Calculated properties

Compound  Space group  System  Method  N(E) within ~0.4 eV of E$_{F}$ [states/eV per atom]
Zr$_{2}$Hf$_{3}$N$_{5}$  #166  neutral O at an interstitial site, 40-atom cell  r2SCAN+rVV10  0.275
Pt$_{3}$SSe$_{5}$  #8  As on the Se site (site 5 of 5), 1 in 15  r²SCAN  0.171
211 MAX phase AlZr$_{2}$C  -  neutral Al on the Zr site, 32-atom cell  GGA-PBEsol  0.415
ZnCdO$_{2}$  #166  Cl on the O site, 7.14% Cl  r²SCAN  0.040